DFT results

rhombohedral Hf$_{5}$Pb$_{2}$B$_{8}$ (space group R-3m) by r2SCAN → atomic volume 13.2 Å³/atom
trigonal KIrSeS (space group P-3m1) by r2SCAN → atomic volume 21.7 Å³/atom